optB88-vdW predicts that the V_Pd× defect (next to 4 La and 8 Pd) in LaPd6Te2 (No. 8) (36-atom cell) has a DOS within ~0.4 eV of EF of 0.513 states/eV per atom.

DFT (LDA) gives Cl substituting for P in TiPt5P (P4/mmm) (1 in 4) (remark: doubtful: it includes the strain energy of another functional's geometry) a ΔE_sub of 3.60 eV.

LC-ωPBE gives LaYSc2O8 (No. 8) a median photon energy of the optical transitions of 16.77 eV.

DFT-PBEsol gives the (10-11) surface plane of Ir (No. 166) (11.7 Å film) a DOS within ~0.2 eV of EF of 1.245 states/eV per atom.

r2SCAN+D3(BJ) predicts that a two-dimensional (2D) nanosheet of LaTlI (No. 164) (2 layers) has a cleavage energy of 0.21 J/m2.

PET-OMat-S (machine-learned potential) gives Sn5HgSe6 (No. 12) a shear modulus (VRH average) of 14.59 GPa, an E_VRH of 39.50 GPa, a ν_VRH of 0.354, a longitudinal wave speed cL in a polycrystal of 3.169 km s⁻¹, a shear sound speed (polycrystalline) of 1.508 km s⁻¹ and a Debye temperature derived from elastic moduli of 167.6 K.

MACE-MPA-0 (machine-learned potential) gives CoNi3Cu10 (No. 5) a V/N of 11.7 Å^3/atom.

HISS predicts that Pb substituting for Sn in Hf3Sn2S2Se8 (P-3m1) (1 in 6) has a calculated E_LUMO − E_HOMO of 0.744 eV.